Computed values

BeZnGe2As4 (I-42m) by HSE06 => lattice thermal conductivity along the a axis at 300 K from the Boltzmann transport equation with HSE06 32.39 W m-1 K-1, lattice thermal conductivity along the b axis at 300 K from the Boltzmann transport equation with HSE06 32.39 W m-1 K-1, lattice thermal cond. κ_latt ∥ c (T = 300 K, HSE06, Boltzmann eq.) 24.58 W m-1 K-1, phonon mean free path at 50% cumulative lattice thermal conductivity at 300 K (BTE, HSE06) 279.8 nm, mean lattice contribution to the thermal conductivity at 300 K with all elements monoisotopic (Boltzmann equation, HSE06) 31.38 W m-1 K-1, τ_4ph⁻¹/τ_tot⁻¹ for heat-carrying phonons at T = 300 K (HSE06, Boltzmann equation) 8.0 %
β′-MoO3 by HSE06 => lattice thermal conductivity along the a axis at 300 K from the Boltzmann transport equation with HSE06 7.51 W m-1 K-1, lattice thermal conductivity along the b axis at 300 K from the Boltzmann transport equation with HSE06 3.07 W m-1 K-1, lattice thermal cond. κ_latt ∥ c (T = 300 K, HSE06, Boltzmann eq.) 3.71 W m-1 K-1, phonon mean free path at 50% cumulative lattice thermal conductivity at 300 K (BTE, HSE06) 4.2 nm, mean lattice contribution to the thermal conductivity at 300 K with all elements monoisotopic (Boltzmann equation, HSE06) 4.82 W m-1 K-1, τ_4ph⁻¹/τ_tot⁻¹ for heat-carrying phonons at T = 300 K (HSE06, Boltzmann equation) 14.5 %
MnSiO3 (C2/c) by HSE06 (remark: without scattering by spins) => lattice thermal conductivity along the a axis at 300 K from the Boltzmann transport equation with HSE06 1.82 W m-1 K-1, lattice thermal conductivity along the b axis at 300 K from the Boltzmann transport equation with HSE06 1.69 W m-1 K-1, lattice thermal cond. κ_latt ∥ c (T = 300 K, HSE06, Boltzmann eq.) 4.77 W m-1 K-1, mean lattice contribution to the thermal conductivity at 300 K with all elements monoisotopic (Boltzmann equation, HSE06) 2.80 W m-1 K-1, κ_L along the highest-κ_L direction (BTE, HSE06, 300 K) 4.91 W m-1 K-1
CaPo (Fm-3m) by HSE06 => lattice thermal conductivity along the a axis at 300 K from the Boltzmann transport equation with HSE06 7.53 W m-1 K-1, lattice thermal conductivity along the b axis at 300 K from the Boltzmann transport equation with HSE06 7.53 W m-1 K-1, lattice thermal cond. κ_latt ∥ c (T = 300 K, HSE06, Boltzmann eq.) 7.53 W m-1 K-1, phonon mean free path at 50% cumulative lattice thermal conductivity at 300 K (BTE, HSE06) 55.3 nm, mean lattice contribution to the thermal conductivity at 300 K with all elements monoisotopic (Boltzmann equation, HSE06) 7.55 W m-1 K-1, τ_4ph⁻¹/τ_tot⁻¹ for heat-carrying phonons at T = 300 K (HSE06, Boltzmann equation) 20.7 %
Ba3Ge2B6O16 (P-1) by HSE06 => lattice thermal conductivity along the a axis at 300 K from the Boltzmann transport equation with HSE06 2.46 W m-1 K-1, lattice thermal conductivity along the b axis at 300 K from the Boltzmann transport equation with HSE06 1.34 W m-1 K-1, lattice thermal cond. κ_latt ∥ c (T = 300 K, HSE06, Boltzmann eq.) 2.62 W m-1 K-1, phonon mean free path at 50% cumulative lattice thermal conductivity at 300 K (BTE, HSE06) 16.2 nm, mean lattice contribution to the thermal conductivity at 300 K with all elements monoisotopic (Boltzmann equation, HSE06) 2.15 W m-1 K-1, τ_4ph⁻¹/τ_tot⁻¹ for heat-carrying phonons at T = 300 K (HSE06, Boltzmann equation) 19.8 %
CuZn3InS5 (P1) by HSE06 => lattice thermal conductivity along the a axis at 300 K from the Boltzmann transport equation with HSE06 12.54 W m-1 K-1, lattice thermal conductivity along the b axis at 300 K from the Boltzmann transport equation with HSE06 11.20 W m-1 K-1, lattice thermal cond. κ_latt ∥ c (T = 300 K, HSE06, Boltzmann eq.) 10.88 W m-1 K-1, phonon mean free path at 50% cumulative lattice thermal conductivity at 300 K (BTE, HSE06) 276.4 nm, mean lattice contribution to the thermal conductivity at 300 K with all elements monoisotopic (Boltzmann equation, HSE06) 11.62 W m-1 K-1, τ_4ph⁻¹/τ_tot⁻¹ for heat-carrying phonons at T = 300 K (HSE06, Boltzmann equation) 15.1 %
Mg3(BO3)F3 (P63/m) by HSE06 => lattice thermal conductivity along the a axis at 300 K from the Boltzmann transport equation with HSE06 7.47 W m-1 K-1, lattice thermal conductivity along the b axis at 300 K from the Boltzmann transport equation with HSE06 7.47 W m-1 K-1, lattice thermal cond. κ_latt ∥ c (T = 300 K, HSE06, Boltzmann eq.) 18.68 W m-1 K-1, phonon mean free path at 50% cumulative lattice thermal conductivity at 300 K (BTE, HSE06) 19.6 nm, mean lattice contribution to the thermal conductivity at 300 K with all elements monoisotopic (Boltzmann equation, HSE06) 11.52 W m-1 K-1, τ_4ph⁻¹/τ_tot⁻¹ for heat-carrying phonons at T = 300 K (HSE06, Boltzmann equation) 6.1 %
delafossite CuAlO2 (R-3m) by HSE06 => lattice thermal conductivity along the a axis at 300 K from the Boltzmann transport equation with HSE06 53.64 W m-1 K-1, lattice thermal conductivity along the b axis at 300 K from the Boltzmann transport equation with HSE06 53.64 W m-1 K-1, lattice thermal cond. κ_latt ∥ c (T = 300 K, HSE06, Boltzmann eq.) 77.10 W m-1 K-1, phonon mean free path at 50% cumulative lattice thermal conductivity at 300 K (BTE, HSE06) 94.4 nm, mean lattice contribution to the thermal conductivity at 300 K with all elements monoisotopic (Boltzmann equation, HSE06) 62.53 W m-1 K-1, τ_4ph⁻¹/τ_tot⁻¹ for heat-carrying phonons at T = 300 K (HSE06, Boltzmann equation) 9.0 % [measured: thermal conductivity = 3.5 W/(m K) (delafossite, 298 K), thermal conductivity = 3.5 W/(m K) (delafossite, 298 K, bulk material)]
Zn2GeS4 (I-42m) by HSE06 => lattice thermal conductivity along the a axis at 300 K from the Boltzmann transport equation with HSE06 10.48 W m-1 K-1, lattice thermal conductivity along the b axis at 300 K from the Boltzmann transport equation with HSE06 10.48 W m-1 K-1, lattice thermal cond. κ_latt ∥ c (T = 300 K, HSE06, Boltzmann eq.) 17.04 W m-1 K-1, phonon mean free path at 50% cumulative lattice thermal conductivity at 300 K (BTE, HSE06) 169.9 nm, mean lattice contribution to the thermal conductivity at 300 K with all elements monoisotopic (Boltzmann equation, HSE06) 13.23 W m-1 K-1, τ_4ph⁻¹/τ_tot⁻¹ for heat-carrying phonons at T = 300 K (HSE06, Boltzmann equation) 10.5 %
calcite-type GaBO3 by HSE06 => lattice thermal conductivity along the a axis at 300 K from the Boltzmann transport equation with HSE06 15.54 W m-1 K-1, lattice thermal conductivity along the b axis at 300 K from the Boltzmann transport equation with HSE06 15.54 W m-1 K-1, lattice thermal cond. κ_latt ∥ c (T = 300 K, HSE06, Boltzmann eq.) 15.87 W m-1 K-1, phonon mean free path at 50% cumulative lattice thermal conductivity at 300 K (BTE, HSE06) 35.4 nm, mean lattice contribution to the thermal conductivity at 300 K with all elements monoisotopic (Boltzmann equation, HSE06) 15.94 W m-1 K-1, τ_4ph⁻¹/τ_tot⁻¹ for heat-carrying phonons at T = 300 K (HSE06, Boltzmann equation) 3.0 %
Sc3GaO6 (R-3) by HSE06 => lattice thermal conductivity along the a axis at 300 K from the Boltzmann transport equation with HSE06 12.65 W m-1 K-1, lattice thermal conductivity along the b axis at 300 K from the Boltzmann transport equation with HSE06 12.65 W m-1 K-1, lattice thermal cond. κ_latt ∥ c (T = 300 K, HSE06, Boltzmann eq.) 11.68 W m-1 K-1, phonon mean free path at 50% cumulative lattice thermal conductivity at 300 K (BTE, HSE06) 61.0 nm, mean lattice contribution to the thermal conductivity at 300 K with all elements monoisotopic (Boltzmann equation, HSE06) 12.36 W m-1 K-1, τ_4ph⁻¹/τ_tot⁻¹ for heat-carrying phonons at T = 300 K (HSE06, Boltzmann equation) 2.6 %
Al4TiO8 (C2/m) by HSE06 => lattice thermal conductivity along the a axis at 300 K from the Boltzmann transport equation with HSE06 11.16 W m-1 K-1, lattice thermal conductivity along the b axis at 300 K from the Boltzmann transport equation with HSE06 30.69 W m-1 K-1, lattice thermal cond. κ_latt ∥ c (T = 300 K, HSE06, Boltzmann eq.) 14.29 W m-1 K-1, phonon mean free path at 50% cumulative lattice thermal conductivity at 300 K (BTE, HSE06) 34.3 nm, mean lattice contribution to the thermal conductivity at 300 K with all elements monoisotopic (Boltzmann equation, HSE06) 19.13 W m-1 K-1, τ_4ph⁻¹/τ_tot⁻¹ for heat-carrying phonons at T = 300 K (HSE06, Boltzmann equation) 5.4 %